La6Sn2AsTe3 (C2/m)
functional: r2SCAN+rVV10
formation energy: -1.58 eV atom⁻¹

ZrAg2Au (I-4m2)
functional: r2SCAN
ħω_p: 4.44 eV
root-mean-square Fermi velocity: 4.81 ×10⁵ m/s
ρ0 × λ: 12.9 ×10⁻¹⁶ Ω m²
lowest Drude plasma frequency: 3.68 eV
maximum plasma frequency: 4.77 eV
ρ0λ along the best axis: 11.3 ×10⁻¹⁶ Ω m²